PBEsol predicts that As substituting for S (AsS) (next to 2 Cd and 2 Zn) in Zn₃CdS₄ [No. 115] (12.5% As doping) (remark: doubtful) has a total magnetic moment per cell of 0.337 Bohr magnetons and a max. atomic spin moment m_s of 0.097 Bohr magnetons.

PBEsol predicts that a neutral Rb monovacancy (VRb) in LiRbCl₂ [No. 63] (simulation box of 48 atoms) (remark: doubtful: the moment doesn't fit the electron count, so bands are partly filled on this k-mesh) has a total magnetic moment per cell of 0.889 Bohr magnetons and a max. atomic spin moment m_s of 0.045 Bohr magnetons.

PBEsol gives a neutral Fr vacancy in FrPbCO3F [P-6m2] (28-atom cell) (remark: doubtful) a total magnetic moment per cell of 0.293 Bohr magnetons and a max. atomic spin moment m_s of 0.030 Bohr magnetons.

r2SCAN gives a neutral H interstitial (Hᵢ) in PdLiRbF₆ [No. 149] (simulation box of 27 atoms) a total magnetic moment per cell of 1 Bohr magnetons and a max. atomic spin moment m_s of 0.641 Bohr magnetons.